Calculated properties

## amorphous InGaZnO₄ generated with a cooling rate of 3 K/ps, O atom (bonded to 2 In and 1 Ga; 3.03 Å from the defect) at interstitial H (charge +1; as a hydroxyl; nearest metals In at 2.5 Å, In at 2.7 Å, In at 2.7 Å, Zn at 2.7 Å and Ga at 2.7 Å)
r²SCAN results
remark: not checked against measurements; a learned potential made the glass; without the cell's charged background, about 0.2 eV higher per unit of positive charge; with the core hole its sign may differ
O 1s binding energy shift in the initial-state approximation, relative to the O mean in the pristine film: 0.16 eV
O 1s binding energy shift in the initial-state approximation, relative to the same atom without the defect: 0.13 eV

## an adlayer of atomic F on Si-terminated NiSi2(111), 1.15 nm² cell
r2SCAN+rVV10//rev-vdW-DF2 results
remark: not checked against measurements; the surface itself rearranges; at best metastable in rev-vdW-DF2; may be far too high, as forms that rebuild the surface were set aside
adsorbate formation energy averaged over the layer, 15.6 nm⁻², with the chemical potential set by F₂(g): -4.05 eV

## fluorinated m-HfO₂(-111) with 18.3 F/nm², reaction Hf(NH2)2* + F* + NH3(g) → Hf(NH2)3* + HF(g) at a top Hf atom (originally bonded to already come out onto the surface, 6.3 Å from its site, and has 6 F), in a rebuilt form of the surface, 1.31 nm² cell
rev-vdW-DF2//r2SCAN+rVV10 results
remark: not checked against measurements; the surface has many rebuilt forms, and lower ones may exist; the surface is metastable, as it has a lower form
reaction energy of the ligand uptake step: 0.65 eV

## Zr₃Au₂Al [No. 227]
r²SCAN results
cell length a: 12.363 Å
measured: a = 12.27 Å (Ti2Ni type, sample almost single phase, X-ray powder diffraction)